Relaxed structures from a DFT study of atomic N adsorbed on Si-terminated NbSi2(10-12) precovered with 3.9 Cl per nm²

They can include metastable forms and reference structures, such as a clean host or a free molecule. Learned potentials proposed many of the starting structures, and made any amorphous part.

A slab (Cl6NNb27Si60), relaxed in rev-vdW-DF2 with the first 45 atoms held:
94
Lattice="14.3393 0 0 -4.658 10.7008 0 0 0 22.5" pbc="T T F"
Si 10.837 1.617 6
Si 6.56 2.243 6.037
Si -0.275 5.184 6
Si 9.787 5.81 6.037
Si 2.952 8.751 6
Si -1.325 9.377 6.037
Si 13.782 0.504 6.487
Si 2.67 4.071 6.487
Si 5.897 7.638 6.487
Nb 8.364 0.541 6.881
Si 4.105 1.081 6.863
Nb 11.592 4.108 6.881
Si 7.332 4.648 6.863
Nb 0.479 7.674 6.881
Si 10.559 8.215 6.863
Nb 0.284 2.986 7.313
Nb 3.511 6.553 7.313
Nb 6.738 10.12 7.313
Nb 1.702 0.082 7.744
Nb 4.929 3.648 7.744
Nb 8.156 7.215 7.744
Si 9.119 3.031 7.763
Si -1.993 6.598 7.763
Si 1.234 10.165 7.763
Si 12.238 1.901 8.138
Si 1.126 5.468 8.138
Si 4.353 9.035 8.138
Si 6.803 2.023 8.588
Si 2.526 2.649 8.626
Si 10.03 5.59 8.588
Si 5.753 6.216 8.626
Si -1.082 9.157 8.588
Si 8.981 9.783 8.626
Si 9.748 0.911 9.076
Si -1.364 4.478 9.076
Si 1.863 8.045 9.076
Nb 4.331 0.947 9.47
Si 0.071 1.487 9.451
Nb 7.558 4.514 9.47
Si 3.298 5.054 9.451
Nb 10.785 8.081 9.47
Si 6.525 8.621 9.451
Nb 10.589 3.393 9.901
Nb -0.523 6.96 9.901
Nb 2.704 10.526 9.901
Nb 12.003 0.487 10.297
Si 5.102 3.439 10.317
Nb 0.9 4.069 10.291
Si 8.314 7.006 10.331
Nb 4.123 7.637 10.297
Si -2.793 10.564 10.319
Si 8.219 2.291 10.706
Si 11.455 5.856 10.703
Si 0.333 9.427 10.705
Si 12.837 3.055 11.131
Si 1.72 6.624 11.137
Si 2.706 2.423 11.227
Si 5.917 6.004 11.241
Si 9.187 9.556 11.209
Si 4.927 10.186 11.163
Si 5.722 1.33 11.729
Si 8.949 4.901 11.724
Si -2.157 8.465 11.722
Nb 0.29 1.394 12.008
Nb 3.503 4.959 12.004
Nb 6.73 8.566 12.005
Si 10.438 1.881 12.12
Si 2.555 8.988 12.128
Si -0.618 5.437 12.166
Nb 3.348 0.224 12.43
Nb 6.581 3.796 12.422
Nb 9.821 7.346 12.427
Si 12.334 0.493 12.944
Nb 7.971 0.83 12.868
Si 1.177 3.906 12.92
Nb 11.2 4.395 12.865
Nb 0.083 7.965 12.869
Si 4.367 7.533 12.966
Si 4.231 2.776 13.12
Si 7.443 6.348 13.111
Si -3.662 9.902 13.128
Si 8.892 3.117 13.492
Si -2.215 6.684 13.477
Si 1.008 10.254 13.485
Si -1.108 2.977 13.557
Si 2.033 6.443 13.563
Si 5.142 9.88 13.713
N 6.879 9.907 13.774
Cl 3.375 1.574 14.761
Cl 6.605 5.142 14.764
Cl 9.83 8.697 14.752
Cl 6.687 0.498 15.165
Cl 9.94 4.056 15.16
Cl -1.197 7.639 15.159

A slab (Cl6NNb27Si60), relaxed in rev-vdW-DF2 with the first 45 atoms held:
94
Lattice="14.3393 0 0 -4.658 10.7008 0 0 0 22.5" pbc="T T F"
Si 10.837 1.617 6
Si 6.56 2.243 6.037
Si -0.275 5.184 6
Si 9.787 5.81 6.037
Si 2.952 8.751 6
Si -1.325 9.377 6.037
Si 13.782 0.504 6.487
Si 2.67 4.071 6.487
Si 5.897 7.638 6.487
Nb 8.364 0.541 6.881
Si 4.105 1.081 6.863
Nb 11.592 4.108 6.881
Si 7.332 4.648 6.863
Nb 0.479 7.674 6.881
Si 10.559 8.215 6.863
Nb 0.284 2.986 7.313
Nb 3.511 6.553 7.313
Nb 6.738 10.12 7.313
Nb 1.702 0.082 7.744
Nb 4.929 3.648 7.744
Nb 8.156 7.215 7.744
Si 9.119 3.031 7.763
Si -1.993 6.598 7.763
Si 1.234 10.165 7.763
Si 12.238 1.901 8.138
Si 1.126 5.468 8.138
Si 4.353 9.035 8.138
Si 6.803 2.023 8.588
Si 2.526 2.649 8.626
Si 10.03 5.59 8.588
Si 5.753 6.216 8.626
Si -1.082 9.157 8.588
Si 8.981 9.783 8.626
Si 9.748 0.911 9.076
Si -1.364 4.478 9.076
Si 1.863 8.045 9.076
Nb 4.331 0.947 9.47
Si 0.071 1.487 9.451
Nb 7.558 4.514 9.47
Si 3.298 5.054 9.451
Nb 10.785 8.081 9.47
Si 6.525 8.621 9.451
Nb 10.589 3.393 9.901
Nb -0.523 6.96 9.901
Nb 2.704 10.526 9.901
Nb 12.007 0.489 10.294
Si 5.097 3.434 10.326
Nb 0.897 4.066 10.302
Si 8.313 7.01 10.319
Nb 4.123 7.632 10.306
Si -2.787 10.569 10.319
Si 8.22 2.288 10.698
Si 11.455 5.859 10.706
Si 0.338 9.427 10.705
Si 12.833 3.064 11.145
Si 2.696 2.417 11.242
Si 5.917 5.981 11.247
Si 1.716 6.638 11.154
Si 9.145 9.559 11.237
Si 4.944 10.182 11.17
Si 5.723 1.326 11.741
Si 8.973 4.874 11.704
Si -2.158 8.468 11.727
Nb 0.273 1.389 12.006
Nb 3.505 4.957 11.987
Nb 6.722 8.499 12.023
Si 10.463 1.889 12.112
Si 2.58 9.006 12.149
Si -0.637 5.424 12.16
Nb 3.349 0.222 12.433
Nb 6.59 3.775 12.422
Nb 9.803 7.356 12.42
Si 12.176 0.287 12.938
Nb 7.982 0.822 12.85
Si 1.136 3.807 12.943
Nb 11.203 4.396 12.87
Nb 0.081 7.963 12.861
Si 4.188 7.335 13.003
Si 4.229 2.776 13.124
Si 7.503 6.278 13.079
Si -3.667 9.901 13.121
Si 8.895 3.111 13.489
Si -2.218 6.695 13.474
Si 1.014 10.255 13.485
Si 12.94 2.65 13.556
Si 1.783 6.157 13.568
Si 5.23 9.951 13.675
N 5.434 8.226 13.837
Cl 3.39 1.565 14.769
Cl 6.627 5.196 14.759
Cl 9.802 8.698 14.755
Cl 6.722 0.456 15.17
Cl 9.918 4.07 15.163
Cl -1.21 7.649 15.156

A slab (Cl6NNb27Si60), relaxed in rev-vdW-DF2 with the first 45 atoms held:
94
Lattice="14.3393 0 0 -4.658 10.7008 0 0 0 22.5" pbc="T T F"
Si 10.837 1.617 6
Si 6.56 2.243 6.037
Si -0.275 5.184 6
Si 9.787 5.81 6.037
Si 2.952 8.751 6
Si -1.325 9.377 6.037
Si 13.782 0.504 6.487
Si 2.67 4.071 6.487
Si 5.897 7.638 6.487
Nb 8.364 0.541 6.881
Si 4.105 1.081 6.863
Nb 11.592 4.108 6.881
Si 7.332 4.648 6.863
Nb 0.479 7.674 6.881
Si 10.559 8.215 6.863
Nb 0.284 2.986 7.313
Nb 3.511 6.553 7.313
Nb 6.738 10.12 7.313
Nb 1.702 0.082 7.744
Nb 4.929 3.648 7.744
Nb 8.156 7.215 7.744
Si 9.119 3.031 7.763
Si -1.993 6.598 7.763
Si 1.234 10.165 7.763
Si 12.238 1.901 8.138
Si 1.126 5.468 8.138
Si 4.353 9.035 8.138
Si 6.803 2.023 8.588
Si 2.526 2.649 8.626
Si 10.03 5.59 8.588
Si 5.753 6.216 8.626
Si -1.082 9.157 8.588
Si 8.981 9.783 8.626
Si 9.748 0.911 9.076
Si -1.364 4.478 9.076
Si 1.863 8.045 9.076
Nb 4.331 0.947 9.47
Si 0.071 1.487 9.451
Nb 7.558 4.514 9.47
Si 3.298 5.054 9.451
Nb 10.785 8.081 9.47
Si 6.525 8.621 9.451
Nb 10.589 3.393 9.901
Nb -0.523 6.96 9.901
Nb 2.704 10.526 9.901
Nb 12.007 0.493 10.3
Si 5.093 3.429 10.311
Nb 0.898 4.066 10.298
Si 8.312 7.008 10.337
Nb 4.121 7.638 10.3
Si -2.806 10.564 10.311
Si 8.217 2.292 10.704
Si 11.45 5.862 10.702
Si 0.332 9.425 10.708
Si 12.853 3.068 11.141
Si 1.724 6.609 11.137
Si 2.736 2.449 11.221
Si 5.917 6.001 11.24
Si 9.19 9.562 11.229
Si 4.922 10.187 11.165
Si 5.708 1.361 11.713
Si -2.17 8.463 11.738
Si 8.946 4.898 11.751
Nb 0.307 1.395 12.016
Nb 3.526 4.934 12.032
Nb 6.724 8.574 12.014
Si 10.424 1.871 12.114
Si -0.628 5.43 12.158
Si 2.521 9.012 12.158
Nb 3.351 0.231 12.382
Nb 6.56 3.794 12.415
Nb 9.819 7.34 12.438
Nb 11.233 4.363 12.826
Nb 7.954 0.84 12.872
Si 1.175 3.898 12.929
Nb 0.079 7.972 12.876
Si 12.347 0.538 12.952
Si 4.358 7.552 12.957
Si 7.433 6.349 13.113
Si -3.65 9.916 13.149
Si 4.108 2.644 13.237
Si 8.895 3.123 13.501
Si -2.216 6.659 13.479
Si 0.936 10.319 13.524
Si 2.018 6.436 13.55
Si 5.146 9.918 13.709
Si -1.035 2.984 13.778
N 6.88 9.938 13.762
Cl 9.824 8.692 14.749
Cl 6.583 5.133 14.754
Cl 6.68 0.561 15.171
Cl 10.012 3.985 15.154
Cl -1.194 7.596 15.16
Cl -0.763 2.522 15.829

A slab (Cl6NNb27Si60), relaxed in rev-vdW-DF2 with the first 45 atoms held:
94
Lattice="14.3393 0 0 -4.658 10.7008 0 0 0 22.5" pbc="T T F"
Si 10.837 1.617 6
Si 6.56 2.243 6.037
Si -0.275 5.184 6
Si 9.787 5.81 6.037
Si 2.952 8.751 6
Si -1.325 9.377 6.037
Si 13.782 0.504 6.487
Si 2.67 4.071 6.487
Si 5.897 7.638 6.487
Nb 8.364 0.541 6.881
Si 4.105 1.081 6.863
Nb 11.592 4.108 6.881
Si 7.332 4.648 6.863
Nb 0.479 7.674 6.881
Si 10.559 8.215 6.863
Nb 0.284 2.986 7.313
Nb 3.511 6.553 7.313
Nb 6.738 10.12 7.313
Nb 1.702 0.082 7.744
Nb 4.929 3.648 7.744
Nb 8.156 7.215 7.744
Si 9.119 3.031 7.763
Si -1.993 6.598 7.763
Si 1.234 10.165 7.763
Si 12.238 1.901 8.138
Si 1.126 5.468 8.138
Si 4.353 9.035 8.138
Si 6.803 2.023 8.588
Si 2.526 2.649 8.626
Si 10.03 5.59 8.588
Si 5.753 6.216 8.626
Si -1.082 9.157 8.588
Si 8.981 9.783 8.626
Si 9.748 0.911 9.076
Si -1.364 4.478 9.076
Si 1.863 8.045 9.076
Nb 4.331 0.947 9.47
Si 0.071 1.487 9.451
Nb 7.558 4.514 9.47
Si 3.298 5.054 9.451
Nb 10.785 8.081 9.47
Si 6.525 8.621 9.451
Nb 10.589 3.393 9.901
Nb -0.523 6.96 9.901
Nb 2.704 10.526 9.901
Nb 12.004 0.488 10.3
Si 5.079 3.434 10.291
Nb 0.89 4.064 10.291
Si 8.329 7 10.3
Nb 4.113 7.627 10.314
Si -2.787 10.569 10.316
Si 8.234 2.285 10.703
Si 11.465 5.856 10.697
Si 0.345 9.427 10.709
Si 12.818 3.048 11.147
Si 1.727 6.62 11.145
Si 2.688 2.419 11.231
Si 5.951 5.993 11.153
Si 9.177 9.58 11.223
Si 4.965 10.177 11.159
Si 8.985 4.878 11.633
Si 5.729 1.315 11.729
Si -2.161 8.472 11.735
Nb 0.285 1.403 11.999
Nb 3.521 4.945 12.018
Nb 6.827 8.421 12.101
Si 10.436 1.88 12.211
Si -0.647 5.43 12.18
Si 2.614 8.998 12.155
Nb 6.554 3.774 12.35
Nb 3.354 0.221 12.415
Nb 9.705 7.371 12.486
Si 12.215 0.253 12.937
Nb 7.988 0.827 12.853
Si 1.13 3.808 12.928
Nb 11.181 4.411 12.87
Nb 0.086 7.962 12.871
Si 4.466 7.293 12.975
Si 4.226 2.741 13.099
Si -3.646 9.925 13.137
N 7.913 7.152 13.348
Si 8.771 3.221 13.512
Si 1.826 6.21 13.545
Si -2.255 6.713 13.495
Si 1.021 10.253 13.473
Si 12.942 2.669 13.551
Si 4.957 9.667 13.561
Si 6.664 5.995 13.701
Cl 3.374 1.552 14.755
Cl 9.977 8.937 14.909
Cl 9.849 4.211 15.134
Cl 6.702 0.478 15.158
Cl -1.177 7.641 15.157
Cl 6.234 6.165 15.762

A slab (Cl6Nb27Si60), relaxed in rev-vdW-DF2 with the first 45 atoms held:
93
Lattice="14.3393 0 0 -4.658 10.7008 0 0 0 22.5" pbc="T T F"
Si 10.837 1.617 6
Si 6.56 2.243 6.037
Si -0.275 5.184 6
Si 9.787 5.81 6.037
Si 2.952 8.751 6
Si -1.325 9.377 6.037
Si 13.782 0.504 6.487
Si 2.67 4.071 6.487
Si 5.897 7.638 6.487
Nb 8.364 0.541 6.881
Si 4.105 1.081 6.863
Nb 11.592 4.108 6.881
Si 7.332 4.648 6.863
Nb 0.479 7.674 6.881
Si 10.559 8.215 6.863
Nb 0.284 2.986 7.313
Nb 3.511 6.553 7.313
Nb 6.738 10.12 7.313
Nb 1.702 0.082 7.744
Nb 4.929 3.648 7.744
Nb 8.156 7.215 7.744
Si 9.119 3.031 7.763
Si -1.993 6.598 7.763
Si 1.234 10.165 7.763
Si 12.238 1.901 8.138
Si 1.126 5.468 8.138
Si 4.353 9.035 8.138
Si 6.803 2.023 8.588
Si 2.526 2.649 8.626
Si 10.03 5.59 8.588
Si 5.753 6.216 8.626
Si -1.082 9.157 8.588
Si 8.981 9.783 8.626
Si 9.748 0.911 9.076
Si -1.364 4.478 9.076
Si 1.863 8.045 9.076
Nb 4.331 0.947 9.47
Si 0.071 1.487 9.451
Nb 7.558 4.514 9.47
Si 3.298 5.054 9.451
Nb 10.785 8.081 9.47
Si 6.525 8.621 9.451
Nb 10.589 3.393 9.901
Nb -0.523 6.96 9.901
Nb 2.704 10.526 9.901
Nb 12.006 0.496 10.294
Si 5.098 3.437 10.318
Nb 0.894 4.063 10.294
Si 8.325 7.003 10.319
Nb 4.121 7.63 10.294
Si -2.787 10.57 10.318
Si 8.225 2.295 10.706
Si 11.452 5.862 10.706
Si 0.34 9.429 10.706
Si 2.696 2.423 11.237
Si 12.832 3.069 11.153
Si 5.923 5.99 11.237
Si 1.72 6.636 11.153
Si 9.15 9.556 11.237
Si 4.947 10.202 11.152
Si 5.732 1.33 11.727
Si 8.96 4.897 11.728
Si -2.152 8.464 11.727
Nb 0.286 1.397 11.995
Nb 3.513 4.963 11.994
Nb 6.74 8.531 11.995
Si 10.483 1.856 12.166
Si -0.629 5.423 12.166
Si 2.599 8.99 12.166
Nb 3.358 0.224 12.421
Nb 6.585 3.791 12.421
Nb 9.812 7.358 12.422
Si 12.238 0.211 12.941
Nb 7.978 0.827 12.863
Si 1.127 3.777 12.941
Nb 11.205 4.394 12.863
Si 4.354 7.345 12.941
Nb 0.093 7.961 12.863
Si 4.228 2.775 13.114
Si 7.455 6.342 13.115
Si -3.657 9.909 13.114
Si 12.857 2.551 13.548
Si 8.898 3.123 13.478
Si 1.745 6.117 13.548
Si -2.214 6.689 13.478
Si 4.973 9.686 13.548
Si 1.013 10.256 13.478
Cl 3.381 1.572 14.758
Cl 6.607 5.138 14.758
Cl 9.835 8.707 14.758
Cl 6.69 0.503 15.16
Cl 9.918 4.069 15.16
Cl -1.195 7.636 15.16
